Calculated properties

## ZrHfSrBaO6 (F-43m)
DFT-r2SCAN results
average volume per atom: 14 Å³/atom

## CsGaH3 (C2/m), (100) surface
DFT-r2SCAN results
IP: 4.1 eV

## (100) PaNaO3 surface (Pm-3m)
DFT-r2SCAN results
surface energy: 0.8 J/m²

## (001) HoClF2 surface (P42/mnm)
band alignment in G0W0 (on r2SCAN's bands) results
remark: 4f levels left out
IP (G0W0, most stable surface): 11.71 eV
EA (G0W0, most stable surface): 2.46 eV

## In2Pd (Fm-3m)
r2SCAN+rVV10 results
net spin moment: 0.0 μB per atom

## TaGd3O7 (Cmcm)
DFT-r2SCAN results
mass density: 8.53 g/cc
energy above the lowest-energy combination of other phases: 14 meV/atom
E_coh per atom: 7.25 eV per atom

## In3Pt4Sr2 (Cmce), neutral strontium-site vacancy, Sr-rich
DFT-PBEsol results
defect formation energy: 3.0 eV

## VO2(M1) (P21/c)
r2SCAN+U results
modulus of elasticity in shear: 100 GPa
Young's modulus of elasticity: 257 GPa

## ZnAu5Sc6 (Cmmm)
DFT-r2SCAN results
theoretical bandgap: 0.0 eV

## SnAlAgTe4 (I-4)
the study of doping limits (r2SCAN+rVV10, against HSE06's band edges) results
n-type dopability limit below the conduction-band minimum (CBM): 0.47 eV
p-type doping limit above the VBM: 0.28 eV

## (0001) Cu2Rh surface (P-3m1)
RPA, on RPBE's structures results
hydrogen adsorption energy in the random phase approximation: -0.42 eV
CO adsorption energy E_ads calculated within the random-phase approximation (RPA): -0.70 eV
adsorption energy difference (H minus CO) in the random phase approximation: 0.28 eV

## (301) AlKSe2 surface (I4/mcm)
DFT-r2SCAN results
surface energy: 0.3 J/m²

## Ca5(BO3)3F (Cm)
DFT-r2SCAN results
enthalpy of formation: -3.2 eV per atom

## lithium metagermanate (Li2GeO3) (Cmc21)
DFT-r2SCAN results
mass density: 3.50 g/cc
energy above the lowest-energy combination of other phases: 14 meV/atom
E_coh per atom: 4.69 eV per atom
experiment: density 3.53 g/cm³ (orthorhombic)

## SnCd2SiP4 (I-4), lutetium at the tin position
the study of a defect (r2SCAN, against HSE06's band edges) results
formation energy of the defect with the Fermi level at mid-gap, under growth conditions that favour it: 1.63 eV
formation energy of the defect on its preferred site (Fermi level at midgap, most favourable chemical potentials): 1.63 eV

## (001) Y4CN surface (Imma)
r2SCAN+rVV10 results
surface energy: 1.1 J/m²